Calculations on cristobalite-type boron arsenate (+3% biaxial (001) strain at constant perpendicular cell length) with PBE+D3(BJ) yield a calculated bandgap energy of 4.09 eV.
Calculations on Hf2CoNi3Si4 (C222, orthorhombic) ((001) biaxial strain, ε = +1.5%) with rSCAN yield a calculated bandgap energy of 0.00 eV.
With PBE, we obtain for PdNi3SiGe3 (Pm, monoclinic) (+2.25% [001]/[010] shear strain) a calculated bandgap energy of 0.00 eV.
Measurements on PbSe (halite, Fm-3m) find a band gap of 0.27 eV. With GW (G0W0 from PBE), we obtain for lead monoselenide (PbSe) (F-43m, cubic) a calculated bandgap energy of 0.95 eV.
Calculations on AgSb2Au (Cmmm, orthorhombic) (under 4.5 GPa pressure) with LDA yield a calculated bandgap energy of 0.00 eV.
With PBEsol, we obtain for Rb2Cu2Cl3Br3 (Cm, monoclinic) ([100] axis strained by +2%, remaining dimensions unchanged) a calculated bandgap energy of 0.00 eV.
Calculations on a sheet of NbTe2 with AM05 yield a calculated bandgap energy of 0.00 eV.
With PBE, we obtain for Mg6CdZnO8 (P4/mmm, tetragonal) (uniaxial strain ε = -2% along [001]) a calculated bandgap energy of 1.60 eV.
Calculations on Al2NiAg (R3m, rhombohedral) with PBEsol yield a calculated bandgap energy of 0.00 eV.
With LDA, we obtain for a two-dimensional (2D) nanosheet of plumbous oxide (PbO) a calculated bandgap energy of 2.75 eV.
With PBE, we obtain for Ta6CN5 (P2/m) (at 6 GPa) a calculated bandgap energy of 0.00 eV.
With revPBE, we obtain for diamond-cubic Ge (Fd-3m) (remark: doubtful: so small a gap may close between the k-points) a calculated bandgap energy of 0.06 eV.
With PBEsol, we obtain for a two-dimensional (2D) nanosheet of gallium monoselenide (GaSe) a calculated bandgap energy of 2.10 eV.
Calculations on GaBP2 (P3m1) with GW (G0W0 from PBE) yield a calculated bandgap energy of 1.07 eV.
In experiments on unstrained CrB (orthorhombic, Bf type, Cmcm), the band gap is 0 eV (metallic, no gap). With PBEsol, we obtain for orthorhombic chromium monoboride ((001) biaxial strain, ε = -1.6%) a calculated bandgap energy of 0.00 eV.
With optB86b-vdW, we obtain for WTaSe2Te2 (P-6m2, hexagonal) (uniaxial strain ε = +1.6% along [1-100]) a calculated bandgap energy of 0.00 eV.
When unstrained GaN (hexagonal, P63mc) is measured, the band gap is 3.5 eV (0 K). Calculations on hexagonal gallium mononitride ((0001) biaxial strain, ε = -0.5%) with WC yield a calculated bandgap energy of 1.89 eV.
With PBE+D3(BJ), we obtain for Zn3Bi2S2Cl8 (C2/m, monoclinic) a calculated bandgap energy of 2.67 eV.
With TPSS, we obtain for Au3Ge (Fm-3m) a calculated bandgap energy of 0.00 eV.
Calculations on ordered WS1.5Se0.5 (Pmm2, orthorhombic) with HSE06 yield a calculated bandgap energy of 1.41 eV.
Calculations on a two-dimensional (2D) nanosheet of SnGeSb4Se8 with LDA (remark: doubtful: the gap is so narrow that the bands may be crossed or inverted) yield a calculated bandgap energy of 0.03 eV.
With PBE, we obtain for CdHgSSe (Pmm2) (+3.6% biaxial strain in the (001) plane) a calculated bandgap energy of 0.00 eV.
With rSCAN, we obtain for Nb3TiSe8 (C2/m, monoclinic) a calculated bandgap energy of 0.00 eV.
Calculations on InGaAl2P4 (R3m, rhombohedral) ((0001) biaxial strain, ε = -1%) with vdW-DF2 yield a calculated bandgap energy of 1.34 eV.
In the lab, unstrained GaAs (zincblende, F-43m) shows a band gap of 1.43 eV. Calculations on wurtzite GaAs (P63mc) (-0.75% uniaxial strain along [0001]) with r²SCAN yield a calculated bandgap energy of 1.03 eV.
With HSEsol, we obtain for PdCdP4 (Pc, monoclinic) a calculated bandgap energy of 0.73 eV.
With rVV10, we obtain for WMo3Se4Te4 (Imm2, orthorhombic) a calculated bandgap energy of 0.70 eV.
With PBEsol, we obtain for AZTS (Ag2ZnSnS4) (I-42m, tetragonal) (remark: doubtful: the gap is so narrow that the bands may be crossed or inverted) a calculated bandgap energy of 0.14 eV.
With HSE06@PBE, we obtain for GeSi3O8 (C2) (-0.8% biaxial strain in the (100) plane) a calculated bandgap energy of 6.75 eV.
With mBJ, we obtain for AlLuO3 (P-3m1, trigonal) a calculated bandgap energy of 4.93 eV.
Calculations on Li2MnN2 (P-3m1, trigonal) (uniaxial strain ε = +1.5% along [1-100]) with PBEsol yield a calculated bandgap energy of 0.27 eV.
With PBE, we obtain for ordered Ge0.25Si0.75 (C2, monoclinic) a calculated bandgap energy of 0.00 eV.